Calculated properties

We ran MACE-MPA-0 (machine-learned potential) on AlTi3O6 (space group R3) and found that its S-wave velocity of the polycrystalline material is 3.674 km s⁻¹ and its Debye temperature from elastic constants is 569.4 K.
When the (0001) corundum-type gallium oxide surface (9.0-Å-thick slab) is calculated with rev-vdW-DF2 (remark: doubtful: it includes the strain energy of another functional's geometry), the surface energy is 1.30 J/m2.
We ran r2SCAN on bismuth substituting for silicon in TiSiO4 (titanium orthosilicate) (space group F-43m) (site fraction 1/4) and found that its total spin moment ms of the cell is 1 μ_B and its maximum local spin moment is 0.177 μ_B.
When GeSi2O6 (space group C2) is calculated with PBE+D3, the V/N is 12.8 A^3/atom.